Computed values

Ni2AsSb (P-6m2), at 4 GPa by PBEsol+SOC => cell volume per atom 15 Å³ per atom
W2TaSi3 (Cm) by PET-OMAD-S (machine-learned potential) => Hill shear modulus 118.7 GPa, isotropic Young's modulus in the Voigt–Reuss–Hill (VRH) scheme 300.8 GPa, Poisson's ratio (Voigt–Reuss–Hill average) 0.267, longitudinal wave speed cL in a polycrystal 5.592 km/s, transverse acoustic velocity vT in polycrystalline form 3.153 km/s, Debye temperature from elastic wave velocities 426.6 K